## Ti4P3 (I-43d, no. 220), neutral interstitial phosphorus, 28-atom host supercell, P-rich regime
PBEsol results
formation energy: 3.9 eV